{"compound": "MgBi2O4", "space_group": "C2/m", "system": "(010) surface, 6.7 Å film", "method": "SevenNet-0+D3(BJ) (machine-learned potential)", "surface formation energy [J m-2]": 0.92}
{"compound": "TiRhGe(11-20)", "space_group": "No. 194", "system": "8.6 Å slab", "method": "r2SCAN+D3(BJ)", "surface formation energy [J m-2]": 2.21}
{"compound": "BaCuBSe3(001)", "space_group": "No. 12", "system": "14.1 Å slab", "method": "vdW-DF", "surface formation energy [J m-2]": 0.25}
{"compound": "NiCuF6(11-20)", "space_group": "No. 148", "system": "4.9 Å slab", "method": "DFT (PBEsol)", "surface formation energy [J m-2]": 0.68}
{"compound": "MoIr2Al(110)", "space_group": "No. 123", "system": "8.0 Å slab", "method": "r2SCAN+SOC", "surface formation energy [J m-2]": 2.94}
{"compound": "CaGe3", "space_group": "I4/mmm", "system": "(100) surface, 7.6 Å film", "method": "vdW-DF3-opt1", "remark": "doubtful: it includes the strain energy of another functional's geometry", "surface formation energy [J m-2]": 0.63}
{"compound": "Hf3CoGe2(001)", "space_group": "No. 62", "system": "5.1 Å slab", "method": "PET-OMat-S (machine-learned potential)", "surface formation energy [J m-2]": 1.58}
{"compound": "IrBiO4(001)", "space_group": "No. 14", "system": "7.3 Å slab", "method": "r2SCAN+D3(BJ)", "surface formation energy [J m-2]": 1.05}
{"compound": "CoNiSi(110)", "space_group": "No. 62", "system": "5.9 Å slab", "method": "PET-OMat-S (machine-learned potential)", "surface formation energy [J m-2]": 2.27}
{"compound": "Y4Zn3Al", "space_group": "R-3m", "system": "(10-10) surface, 5.8 Å film", "method": "r2SCAN+D3(BJ)", "surface formation energy [J m-2]": 1.46}
{"compound": "HfZr2Ag(110)", "space_group": "No. 123", "system": "11.1 Å slab", "method": "SCAN+rVV10", "remark": "doubtful: it includes the strain energy of another functional's geometry", "surface formation energy [J m-2]": 1.92}
{"compound": "ordered In0.5Ga0.5As(11-20)", "space_group": "No. 166", "system": "9.6 Å slab", "method": "r2SCAN+SOC", "remark": "doubtful: it includes the strain energy of another functional's geometry", "surface formation energy [J m-2]": 0.30}